First-principles data

compound & symmetry & system & method & remark & result \\
\hline
ScGeTe₄ & P1̄, triclinic & temperature: 300 & Boltzmann equation in r2SCAN+D4 & - & mean lattice thermal conductivity at 300 K by the Boltzmann equation in r2SCAN 0.93 W/(m K); lattice thermal conductivity in r2SCAN with dispersion forces at 300 K in the worst direction 0.467 W/(m K); ratio of the best direction's lattice thermal conductivity to the worst's at 300 K by the Boltzmann equation in r2SCAN 3.01; mean width of the phonons, as a share of their frequency, in r2SCAN with dispersion forces at 300 K 2.4 %; share of the lattice thermal conductivity that is tunnelling between modes at 300 K by the Boltzmann equation in r2SCAN 8.28 % \\
LuMoO4 & P-1 & temperature: 300 & Boltzmann equation in r2SCAN & - & mean lattice thermal conductivity at 300 K by the Boltzmann equation in r2SCAN 7.77 W/(m K); lattice thermal conductivity in r2SCAN at 300 K in the worst direction 5.58 W/(m K); ratio of the best direction's lattice thermal conductivity to the worst's at 300 K by the Boltzmann equation in r2SCAN 1.76; mean width of the phonons, as a share of their frequency, at 300 K by the Boltzmann equation in r2SCAN 1.60 %; share of the lattice thermal conductivity that is tunnelling between modes at 300 K by the Boltzmann equation in r2SCAN 3.18 % \\
pyrophanite (manganese(II) titanate) & - & temperature: 300 & Boltzmann equation in r2SCAN & without scattering by spins & mean lattice thermal conductivity at 300 K by the Boltzmann equation in r2SCAN 7.88 W/(m K); lattice thermal conductivity in its worst direction at 300 K by the Boltzmann equation in r2SCAN 7.19 W/(m K); ratio of the best direction's lattice thermal conductivity to the worst's at 300 K by the Boltzmann equation in r2SCAN 1.14 \\
ZrSnO₄ & P2/c, monoclinic & temperature: 300, grain: 20 & Boltzmann equation in r2SCAN & - & mean lattice thermal conductivity at 300 K by the Boltzmann equation in r2SCAN 12.53 W/(m K); lattice thermal conductivity in its worst direction at 300 K by the Boltzmann equation in r2SCAN 10.31 W/(m K); ratio of the best direction's lattice thermal conductivity to the worst's at 300 K by the Boltzmann equation in r2SCAN 1.38; mean width of the phonons, as a share of their frequency, at 300 K by the Boltzmann equation in r2SCAN 1.40 %; share of the lattice thermal conductivity that is tunnelling between modes at 300 K by the Boltzmann equation in r2SCAN 3.00 %; mean lattice thermal conductivity in r2SCAN at 300 K in grains of 20 nm 4.88 W/(m K) \\
SrGeSe₂ & P2₁/c, monoclinic & temperature: 300 & Boltzmann equation in r2SCAN+rVV10 & - & mean lattice thermal conductivity at 300 K by the Boltzmann equation in r2SCAN 2.16 W/(m K); lattice thermal conductivity in its worst direction at 300 K by the Boltzmann equation in r2SCAN 1.27 W/(m K); ratio of the best direction's lattice thermal conductivity to the worst's at 300 K by the Boltzmann equation in r2SCAN 2.44; mean width of the phonons, as a share of their frequency, at 300 K by the Boltzmann equation in r2SCAN 1.55 %; share of the lattice thermal conductivity that is tunnelling between modes at 300 K by the Boltzmann equation in r2SCAN 6.19 % \\
CuIn2AsTe2 & Cm & temperature: 300, grain: 20 & Boltzmann equation in r2SCAN+rVV10 & - & mean lattice thermal conductivity at 300 K by the Boltzmann equation in r2SCAN 7.25 W/(m K); lattice thermal conductivity in its worst direction at 300 K by the Boltzmann equation in r2SCAN 6.65 W/(m K); ratio of the best direction's lattice thermal conductivity to the worst's at 300 K by the Boltzmann equation in r2SCAN 1.21; mean width of the phonons, as a share of their frequency, at 300 K by the Boltzmann equation in r2SCAN 1.73 %; share of the lattice thermal conductivity that is tunnelling between modes at 300 K by the Boltzmann equation in r2SCAN 0.95 %; mean lattice thermal conductivity in r2SCAN with dispersion forces at 300 K in grains of 20 nm 1.73 W/(m K) \\
CaSn₄Te₅ & R3̄m, rhombohedral & temperature: 300 & Boltzmann equation in r2SCAN+rVV10 & - & mean lattice thermal conductivity at 300 K by the Boltzmann equation in r2SCAN 1.09 W/(m K); lattice thermal conductivity in its worst direction at 300 K by the Boltzmann equation in r2SCAN 0.98 W/(m K); ratio of the best direction's lattice thermal conductivity to the worst's at 300 K by the Boltzmann equation in r2SCAN 1.17; mean width of the phonons, as a share of their frequency, at 300 K by the Boltzmann equation in r2SCAN 4.35 %; share of the lattice thermal conductivity that is tunnelling between modes at 300 K by the Boltzmann equation in r2SCAN 32.12 % \\
Ga5As3Te3 & Cm & temperature: 300 & Boltzmann equation in r2SCAN & - & mean lattice thermal conductivity at 300 K by the Boltzmann equation in r2SCAN 8.17 W/(m K); lattice thermal conductivity in its worst direction at 300 K by the Boltzmann equation in r2SCAN 7.29 W/(m K); ratio of the best direction's lattice thermal conductivity to the worst's at 300 K by the Boltzmann equation in r2SCAN 1.19; mean width of the phonons, as a share of their frequency, in r2SCAN at 300 K 0.7 %; share of the lattice thermal conductivity that is tunnelling between modes in r2SCAN at 300 K 0.81 % \\
Mg₂GaSbO₆ & R3, rhombohedral & temperature: 300 & Boltzmann equation in r2SCAN & - & mean lattice thermal conductivity at 300 K by the Boltzmann equation in r2SCAN 10.97 W/(m K); lattice thermal conductivity in r2SCAN at 300 K in the worst direction 10.31 W/(m K); ratio of the best direction's lattice thermal conductivity to the worst's at 300 K by the Boltzmann equation in r2SCAN 1.10; mean width of the phonons, as a share of their frequency, at 300 K by the Boltzmann equation in r2SCAN 1.41 %; share of the lattice thermal conductivity that is tunnelling between modes at 300 K by the Boltzmann equation in r2SCAN 2.93 % \\
Ca3SnTe4 & R-3m & temperature: 300 & Boltzmann equation in r2SCAN & - & mean lattice thermal conductivity at 300 K by the Boltzmann equation in r2SCAN 2.06 W/(m K); lattice thermal conductivity in its worst direction at 300 K by the Boltzmann equation in r2SCAN 1.96 W/(m K); ratio of the best direction's lattice thermal conductivity to the worst's at 300 K by the Boltzmann equation in r2SCAN 1.07; mean width of the phonons, as a share of their frequency, at 300 K by the Boltzmann equation in r2SCAN 2.58 %; share of the lattice thermal conductivity that is tunnelling between modes at 300 K by the Boltzmann equation in r2SCAN 11.09 % \\
Y3GaTe2 & C2/m & temperature: 300, grain: 20 & Boltzmann equation in r2SCAN & without scattering by electrons; metallic, and in good metals electrons carry most of the heat; the lattice part leaves out scattering by electrons, so may be too high & mean lattice thermal conductivity at 300 K by the Boltzmann equation in r2SCAN 9.23 W/(m K); lattice thermal conductivity in its worst direction at 300 K by the Boltzmann equation in r2SCAN 8.69 W/(m K); ratio of the best direction's lattice thermal conductivity to the worst's at 300 K by the Boltzmann equation in r2SCAN 1.14; mean lattice thermal conductivity in r2SCAN at 300 K in grains of 20 nm 3.81 W/(m K) \\
CdAl₄As₄Se & Cm, monoclinic & temperature: 300 & Boltzmann equation in r2SCAN+rVV10 & - & mean lattice thermal conductivity at 300 K by the Boltzmann equation in r2SCAN 10.89 W/(m K); lattice thermal conductivity in its worst direction at 300 K by the Boltzmann equation in r2SCAN 8.76 W/(m K); ratio of the best direction's lattice thermal conductivity to the worst's at 300 K by the Boltzmann equation in r2SCAN 1.61; mean width of the phonons, as a share of their frequency, in r2SCAN with dispersion forces at 300 K 0.6 %; share of the lattice thermal conductivity that is tunnelling between modes in r2SCAN with dispersion forces at 300 K 0.83 % \\